Relaxed structures from a DFT study of one V atom on free-standing monolayer 1T-ZrS2 with two S vacancies, one in each face and as close as they can be

They can include metastable forms and reference structures, such as a clean host or a free molecule. Learned potentials proposed many of the starting structures, and made any amorphous part.

A slab (S30VZr16, net moment 3 μB), relaxed in r2SCAN+rVV10:
47
Lattice="14.7135 0 0 -7.3568 12.7423 0 0 0 17" pbc="T T F"
S 0.899 2.59 6.842
S -0.953 5.815 6.847
S 8.23 8.946 6.84
S -2.801 9.014 6.846
S -4.668 12.234 6.836
S 4.694 2.712 6.852
S 11.87 2.653 6.852
S 2.805 5.844 6.881
S 10.08 5.822 6.906
S 0.93 9.036 6.884
S -0.896 12.254 6.881
S 8.285 2.664 6.969
S 6.447 5.84 6.967
S 4.595 9.117 6.996
S 2.836 12.169 7
Zr 2.937 1.7 8.133
Zr -1.003 1.796 8.208
Zr -6.313 10.974 8.187
Zr 0.924 4.815 8.279
Zr 11.897 4.814 8.348
Zr 2.717 7.913 8.33
Zr 10.115 7.897 8.346
Zr -0.946 7.952 8.255
Zr -2.73 11.14 8.274
Zr 0.853 11.142 8.331
Zr 6.509 1.594 8.427
Zr 10.097 1.589 8.41
Zr 4.633 4.845 8.427
Zr 6.422 7.953 8.405
Zr 8.273 4.779 8.458
Zr 4.368 11.016 8.644
S 4.495 0.53 9.72
S 2.705 3.633 9.722
S 12.049 0.553 9.834
S -0.887 3.658 9.765
S -2.749 6.913 9.786
S 0.866 6.871 9.755
S -0.98 10.064 9.754
S 6.501 10.149 9.828
S -4.648 10.157 9.756
S 8.249 0.488 9.865
S 6.424 3.711 9.871
S 10.143 3.713 9.865
S 4.544 6.904 9.863
S 8.285 6.931 9.861
S 2.627 10.013 9.953
V 6.875 12.458 10.164

A slab (S30VZr16, net moment 1 μB), relaxed in r2SCAN+rVV10:
47
Lattice="14.7135 0 0 -7.3568 12.7423 0 0 0 17" pbc="T T F"
S 11.905 2.648 6.912
S 4.707 2.72 6.889
S -0.914 5.836 6.902
S 10.108 5.838 6.93
S 2.816 5.863 6.937
S -2.762 9.037 6.902
S 8.244 8.989 6.911
S 0.962 9.053 6.931
S -0.873 12.254 6.937
S 0.91 2.591 6.956
S 8.302 2.671 7.015
S 6.462 5.858 7.014
S -4.659 12.239 6.955
S 4.627 9.133 7.056
S 2.864 12.187 7.056
Zr 2.974 1.72 8.201
Zr -0.998 1.809 8.342
Zr 0.941 4.821 8.346
Zr -0.906 7.974 8.308
Zr -6.291 10.978 8.34
Zr -2.713 11.151 8.346
Zr -2.783 4.84 8.387
Zr -4.559 7.916 8.387
Zr 2.761 7.942 8.383
Zr 0.9 11.166 8.384
Zr 6.54 1.604 8.47
Zr 10.139 1.606 8.463
Zr 8.3 4.795 8.472
Zr 4.657 4.865 8.47
Zr 6.458 7.981 8.462
Zr 4.464 11.075 8.678
S 4.545 0.555 9.779
S -0.873 3.737 9.843
S 2.751 3.662 9.779
S -2.709 6.934 9.83
S 0.912 6.905 9.802
S -4.56 10.123 9.841
S -0.923 10.083 9.802
S 8.277 0.511 9.917
S 11.98 0.621 9.942
S 6.462 3.733 9.902
S 10.163 3.759 9.885
S 4.579 6.916 9.916
S 8.335 6.925 9.884
S 6.525 10.067 9.94
S 2.697 10.054 9.986
V 6.765 12.402 10.111

A slab (S30VZr16, net moment 1 μB), relaxed in r2SCAN+rVV10:
47
Lattice="14.7135 0 0 -7.3568 12.7423 0 0 0 17" pbc="T T F"
S -2.815 9.057 6.702
S 0.955 9.082 6.728
S -0.916 12.273 6.724
S 8.327 2.698 6.775
S 6.409 5.87 6.815
S 10.117 5.865 6.773
S 8.239 9.157 6.849
S 4.5 2.638 6.878
S 12.077 2.611 6.884
S -0.837 5.806 6.857
S 2.673 5.858 6.897
S 4.647 9.159 6.86
S -4.712 12.316 6.876
S 2.89 12.25 6.857
Zr 6.517 1.636 8.18
Zr -2.787 4.895 8.24
Zr -4.601 7.984 8.214
Zr -0.942 8.103 8.155
Zr 2.776 8.079 8.219
Zr -2.693 11.116 8.152
Zr 0.901 11.187 8.163
Zr 10.085 1.636 8.261
Zr 8.265 4.839 8.292
Zr 4.591 4.854 8.288
Zr 6.44 7.991 8.262
Zr 2.993 1.48 8.484
Zr 0.904 5.158 8.545
Zr -6.323 11.101 8.467
Zr 4.492 11.121 8.48
Zr 13.549 1.706 8.635
S 8.246 0.558 9.672
S 2.654 3.702 9.661
S 6.431 3.731 9.68
S 10.121 3.776 9.7
S 4.564 6.933 9.717
S 8.305 6.928 9.707
S -2.753 6.979 9.662
S -0.913 10.153 9.661
S 4.712 0.482 9.784
S 0.902 0.633 9.765
S -0.929 3.82 9.821
S 0.891 7.154 9.826
S -4.532 10.093 9.772
S 2.684 10.135 9.797
S 6.455 9.976 9.894
S 11.82 0.595 9.999
V 6.404 12.179 10.298

A slab (S30VZr16, net moment 1 μB), relaxed in r2SCAN+rVV10:
47
Lattice="14.7135 0 0 -7.3568 12.7423 0 0 0 17" pbc="T T F"
S -4.297 12.187 6.41
S 4.75 2.763 6.635
S -2.689 8.906 6.643
S 8.327 9.065 6.624
S -0.77 12.289 6.626
S 6.518 5.861 6.801
S 0.913 9.014 6.762
S 8.429 2.699 6.928
S 2.63 5.763 6.931
S 10.23 5.757 6.93
S 4.575 9.168 6.872
S 2.803 12.276 6.91
S -0.833 5.671 7.016
Zr -6.07 11.153 7.91
Zr 3.128 1.504 7.967
S 12.37 2.362 8.039
Zr -2.583 11.102 7.964
S 0.719 0.939 8.074
Zr -4.531 7.935 8.144
Zr 6.493 7.94 8.109
Zr 6.569 1.612 8.172
Zr -0.936 8.015 8.212
Zr 2.759 7.956 8.162
Zr 0.809 11.137 8.224
Zr 4.637 4.806 8.263
Zr 8.384 4.774 8.415
Zr 4.21 11.067 8.521
Zr 10.021 1.49 8.565
Zr -2.679 4.886 8.59
Zr 0.884 4.997 8.707
V 13.418 0.42 9.029
S 6.602 10.702 9.339
S 4.62 0.464 9.531
S 2.784 3.498 9.536
S -4.532 10.227 9.502
S 4.689 6.966 9.624
S 6.414 3.697 9.7
S 8.28 7.078 9.658
S -0.948 10.065 9.668
S 8.079 0.463 9.822
S -2.794 7.105 9.801
S 0.977 7.091 9.847
S 2.542 9.942 9.837
S 10.049 3.768 10.026
S 11.456 0.171 10.397
S -0.79 4.207 10.394
Zr 12.124 2.575 10.59

A slab (S30VZr16, net moment 3 μB), relaxed in r2SCAN+rVV10:
47
Lattice="14.7135 0 0 -7.3568 12.7423 0 0 0 17" pbc="T T F"
S -4.386 11.998 6.488
S 8.267 8.899 6.746
S 4.567 2.772 6.751
S -0.733 12.281 6.795
S 6.555 5.908 6.875
S -2.673 8.93 6.868
S 8.422 2.731 6.978
S 10.172 5.813 7.046
S 0.972 9.044 7.011
S 4.594 9.076 7.052
S 3.022 12.258 7.135
S 12.202 2.8 7.349
S 2.569 5.72 7.276
S -0.895 5.858 7.254
V 12.524 0.491 7.376
S 0.246 0.581 7.448
Zr 2.903 1.374 7.822
Zr -6.281 10.954 7.971
Zr -2.589 11.148 8.116
Zr 4.812 4.95 8.211
Zr 6.508 1.631 8.265
Zr -4.521 7.93 8.374
Zr 1.019 11.241 8.384
Zr 8.331 4.847 8.517
Zr 2.745 7.98 8.48
Zr 6.472 7.994 8.458
Zr -0.919 8.164 8.516
Zr 10.089 1.73 8.588
Zr -2.806 4.886 8.75
Zr 4.526 10.883 8.784
Zr 0.725 5.172 8.924
Zr -0.844 2.177 9.174
S 1.688 2.873 9.436
S 4.433 0.585 9.521
S -4.595 10.278 9.581
S 6.734 10.224 9.723
S 12.167 0.51 9.828
S 6.319 3.722 9.761
S -0.929 10.293 9.83
S 8.178 0.597 9.864
S 4.648 6.853 9.856
S 8.334 6.991 9.889
S -2.812 7.178 10.001
S 2.616 10.059 10.046
S 9.982 3.79 10.105
S 0.932 7.205 10.176
S -1.093 4.259 10.512

A slab (S30VZr16, net moment 1 μB), relaxed in r2SCAN+rVV10:
47
Lattice="14.7135 0 0 -7.3568 12.7423 0 0 0 17" pbc="T T F"
S -4.455 12.117 6.517
S 4.66 2.741 6.652
S -2.694 8.936 6.733
S 8.243 8.973 6.721
S -0.767 12.289 6.697
S 0.976 9.064 6.837
V 12.678 0.408 6.921
S 8.425 2.724 6.905
S 10.149 5.785 6.935
S 6.433 5.877 6.926
S 2.631 5.882 7.01
S 3.037 12.296 7.028
S -0.863 5.755 7.073
S 4.648 9.241 7.074
S 12.085 2.689 7.242
S 0.367 0.785 7.898
Zr 3.014 1.504 7.923
Zr -6.263 11.002 8.024
Zr -2.603 11.144 8.004
Zr 6.571 1.639 8.211
Zr 4.585 4.816 8.308
Zr -4.556 7.9 8.272
Zr -0.917 8.073 8.278
Zr 2.806 8.099 8.304
Zr 1.022 11.24 8.263
Zr 8.302 4.787 8.419
Zr 6.425 7.955 8.36
Zr 10.071 1.632 8.568
Zr -2.789 4.829 8.593
Zr 0.88 5.11 8.697
Zr 4.521 11.203 8.858
Zr 13.273 1.782 9.292
S 4.525 0.509 9.507
S 2.594 3.43 9.48
S -4.553 10.23 9.535
S -0.942 10.188 9.639
S 6.356 3.686 9.738
S 6.688 10.282 9.707
S 8.107 0.514 9.823
S 4.593 6.91 9.795
S 8.311 6.993 9.775
S -2.764 7.108 9.827
S 0.921 7.137 9.94
S 2.585 10.072 9.931
S 9.994 3.822 10.006
S -0.933 4.009 10.213
S 11.613 0.466 10.483

A slab (S30VZr16, net moment 1 μB), relaxed in r2SCAN+rVV10:
47
Lattice="14.7135 0 0 -7.3568 12.7423 0 0 0 17" pbc="T T F"
V 12.034 0.481 6.603
S 8.336 8.765 6.76
S -4.346 12.284 6.76
S 4.823 2.7 6.996
S 6.507 5.617 6.996
S 10.163 5.745 7.134
S -2.668 8.969 7.109
S -0.817 12.213 7.134
S 8.354 2.606 7.201
S 11.916 2.694 7.162
S -0.86 5.772 7.211
S 2.781 5.824 7.214
S 1.005 9.003 7.212
S 2.702 12.22 7.163
S 0.836 2.468 7.388
S 4.714 9.186 7.388
S 6.517 12.161 7.575
Zr -6.042 10.917 7.741
Zr 3.078 1.724 8.268
Zr 6.48 7.617 8.268
Zr -4.48 7.802 8.499
Zr -2.563 11.122 8.499
Zr 4.657 4.74 8.633
Zr -0.838 7.912 8.603
Zr 6.596 1.558 8.676
Zr -2.713 4.72 8.706
Zr 0.965 4.741 8.679
Zr 8.383 4.652 8.676
Zr 2.81 7.937 8.679
Zr 0.989 11.133 8.706
Zr 10.127 1.583 8.762
Zr 13.519 1.714 8.794
Zr 4.353 11.321 8.795
S -4.854 10.232 9.698
S 4.507 0.499 9.899
S 8.255 6.992 9.899
S 2.836 3.556 9.991
S 4.772 6.911 9.991
S 6.492 3.681 10.098
S 0.968 6.87 10.105
S -2.755 6.952 10.066
S -0.964 10.054 10.066
S 8.246 0.496 10.209
S -0.885 3.768 10.211
S 10.126 3.755 10.209
S 2.728 10.026 10.21
S 11.966 0.521 10.397

A slab (S30VZr16, net moment 3 μB), relaxed in r2SCAN+rVV10:
47
Lattice="14.7135 0 0 -7.3568 12.7423 0 0 0 17" pbc="T T F"
S 1.146 2.959 6.615
S 4.719 2.756 6.776
S -2.813 8.983 6.833
S -0.896 12.219 6.826
S -5.006 12.368 6.764
V 0.099 0.896 6.934
S -0.958 5.735 6.945
S 6.48 5.766 6.912
S 8.354 2.639 6.966
S 10.182 5.748 6.999
S 2.83 5.926 7.009
S 0.985 9.005 6.959
S 8.127 9.109 7.092
S 2.905 12.137 7.175
S 12.402 2.134 7.334
S 4.717 9.269 7.417
Zr 2.874 1.773 8.044
Zr -2.734 11.133 8.227
Zr 6.431 1.58 8.336
Zr -0.909 7.948 8.273
Zr 0.978 4.764 8.376
Zr 6.445 7.66 8.368
Zr -4.564 7.918 8.357
Zr 0.801 11.142 8.4
Zr 10.071 1.537 8.481
Zr 4.628 4.741 8.46
Zr 8.365 4.687 8.46
Zr -2.658 4.752 8.515
Zr 2.748 7.934 8.525
Zr -6.358 11.141 8.467
Zr 4.29 11.161 9.01
Zr 13.601 1.33 9.361
S 4.465 0.528 9.619
S 2.733 3.599 9.795
S -2.743 6.901 9.828
S 0.843 6.902 9.826
S -4.562 10.136 9.775
S -1.057 10.06 9.756
S 8.146 0.5 9.857
S 6.456 3.651 9.851
S 10.156 3.719 9.907
S 4.629 6.855 9.935
S 8.295 6.9 9.858
S -0.788 3.72 10.042
S 2.494 10.012 10.127
S 6.586 11.49 10.124
S 11.435 0.603 10.385

A slab (S30VZr16, net moment 3 μB), relaxed in r2SCAN+rVV10:
47
Lattice="14.7135 0 0 -7.3568 12.7423 0 0 0 17" pbc="T T F"
V 5.074 11.426 6.645
S 4.742 2.741 7.121
S -0.927 5.81 7.15
S -2.79 9.038 7.149
S 11.904 2.56 7.219
S 10.085 5.825 7.195
S 2.788 5.87 7.234
S 8.168 9.033 7.218
S 0.976 9.061 7.219
S -0.88 12.226 7.233
S 0.843 2.478 7.325
S 8.339 2.653 7.29
S 6.464 5.898 7.29
S -4.791 12.238 7.324
S 4.646 9.203 7.422
S 2.934 12.169 7.423
Zr 3.023 1.748 8.443
Zr 0.92 4.796 8.614
Zr -0.941 7.954 8.559
Zr -2.744 11.146 8.613
Zr 6.539 1.592 8.731
Zr 13.607 1.73 8.71
Zr -2.787 4.839 8.654
Zr 8.296 4.792 8.747
Zr 4.646 4.871 8.732
Zr -4.561 7.913 8.654
Zr 2.702 7.958 8.728
Zr 8.301 10.922 8.709
Zr 0.885 11.108 8.729
Zr 10.077 1.637 8.836
Zr 6.454 7.913 8.834
Zr 4.526 11.111 9.327
S 4.53 0.556 10.046
S 2.745 3.649 10.046
S -0.923 3.717 10.117
S -2.74 6.916 10.106
S 0.851 6.858 10.089
S -4.601 10.089 10.116
S -0.995 10.054 10.088
S 8.251 0.497 10.222
S 6.437 3.719 10.156
S 10.144 3.77 10.199
S 4.555 6.902 10.221
S 8.334 6.905 10.198
S 2.564 9.978 10.35
S 12.021 0.636 10.355
S 6.559 10.096 10.352

A slab (S30VZr16, net moment 3 μB), relaxed in r2SCAN+rVV10:
47
Lattice="14.7135 0 0 -7.3568 12.7423 0 0 0 17" pbc="T T F"
S 0.924 2.722 6.628
S 11.903 2.719 6.838
S 4.673 2.74 6.863
S -0.948 5.884 6.853
S 2.841 5.888 6.872
S 0.926 9.042 6.941
S -0.94 12.245 6.919
S 8.286 2.675 6.993
S 10.071 5.846 6.975
S 6.468 5.887 7.046
S -2.814 9.027 6.961
S 2.829 12.149 7.033
S -4.713 12.153 6.954
S 4.626 9.102 7.093
S 8.252 9.075 7.063
Zr 2.748 1.673 8.068
Zr -0.871 1.863 8.176
Zr 0.937 4.805 8.245
Zr -0.935 7.934 8.318
Zr 6.43 1.638 8.437
Zr 10.146 1.614 8.381
Zr -2.735 4.77 8.36
Zr 4.582 4.766 8.418
Zr 2.694 7.869 8.369
Zr 10.171 7.859 8.44
Zr -2.735 11.179 8.382
Zr 0.824 11.174 8.365
Zr 8.284 4.766 8.496
Zr 6.406 7.911 8.546
Zr -6.276 10.978 8.541
Zr 4.335 10.997 8.693
S 12.226 0.544 9.629
S 4.448 0.586 9.729
S 8.285 0.535 9.83
S -0.856 3.734 9.837
S 2.711 3.653 9.809
S 0.88 6.85 9.801
S -0.949 10.091 9.81
S 6.41 3.7 9.905
S 10.171 3.681 9.873
S -2.719 6.91 9.87
S 4.537 6.904 9.911
S 8.297 6.895 9.938
S -4.542 10.111 9.945
S 6.463 10.232 9.871
S 2.59 10.023 9.987
V 0.906 2.233 10.372

A slab (S30VZr16, net moment 1 μB), relaxed in r2SCAN+rVV10:
47
Lattice="14.7135 0 0 -7.3568 12.7423 0 0 0 17" pbc="T T F"
V 0.819 0.462 6.588
S 0.986 2.757 6.927
S 4.642 2.677 7.098
S 8.144 2.711 7.124
S -0.973 5.92 7.128
S 11.895 2.606 7.154
S 6.394 5.84 7.234
S 2.792 5.917 7.17
S 10.026 5.926 7.197
S -2.827 9.079 7.249
S -4.647 12.099 7.235
S 0.926 9.088 7.304
S -0.897 12.196 7.29
S 4.582 9.103 7.417
S 8.141 9.233 7.377
S 3.023 12.182 7.62
Zr 2.86 1.675 8.428
Zr -0.868 1.882 8.441
Zr 9.842 1.754 8.486
Zr 0.908 4.838 8.552
Zr -2.803 4.876 8.569
Zr 6.336 1.583 8.72
Zr 4.558 4.786 8.695
Zr 8.206 4.864 8.696
Zr -0.969 7.991 8.651
Zr 10.084 8.011 8.693
Zr 2.657 7.85 8.771
Zr 6.403 7.918 8.754
Zr -2.809 11.163 8.754
Zr 0.857 11.161 8.794
Zr 8.168 11.187 8.963
Zr 4.483 10.829 9.15
S 6.169 12.667 9.851
S 2.657 3.64 10.016
S -0.936 3.748 10.004
S 10.119 3.679 10.035
S 4.477 0.589 10.116
S 8.275 0.633 10.132
S 6.396 3.729 10.116
S -2.803 6.899 10.104
S 0.808 6.855 10.136
S 4.519 6.804 10.189
S 8.308 6.859 10.176
S -0.964 10.087 10.179
S -4.665 10.155 10.246
S 6.458 9.742 10.408
S 2.622 9.982 10.412

A slab (S30Zr16), relaxed in r2SCAN+rVV10:
46
Lattice="14.7135 0 0 -7.3568 12.7423 0 0 0 17" pbc="T T F"
S 8.33 8.766 6.708
S -4.349 12.288 6.708
S -2.622 8.943 6.942
S 4.768 2.717 6.952
S 6.465 5.657 6.952
S 10.166 5.695 7.036
S -0.772 12.235 7.036
S -0.878 5.747 7.126
S 2.775 5.827 7.125
S 1.018 9.031 7.126
S 8.31 2.631 7.162
S 11.925 2.583 7.244
S 2.803 12.267 7.245
S 0.791 2.397 7.351
S 4.753 9.26 7.351
Zr -5.956 10.868 7.796
Zr 3.049 1.666 8.217
Zr 6.516 7.67 8.217
Zr -4.459 7.837 8.364
Zr -2.583 11.087 8.363
Zr -0.857 7.924 8.505
Zr 6.53 1.557 8.601
Zr 8.35 4.71 8.601
Zr -2.763 4.829 8.634
Zr 0.949 4.75 8.582
Zr 4.618 4.763 8.611
Zr 2.794 7.946 8.582
Zr 0.871 11.122 8.634
Zr 10.027 1.641 8.771
Zr 13.545 1.771 8.825
Zr 4.316 11.27 8.825
S 6.844 11.973 8.791
S -4.675 10.128 9.683
S 4.507 0.472 9.837
S 8.279 7.005 9.837
S 2.841 3.551 9.921
S 4.779 6.909 9.921
S 6.474 3.691 10.029
S 0.978 6.865 10.003
S -2.724 6.97 9.992
S -0.964 10.017 9.992
S 8.193 0.494 10.152
S -0.875 3.76 10.194
S 10.103 3.802 10.152
S 2.74 10.021 10.193
S 11.791 0.622 10.292
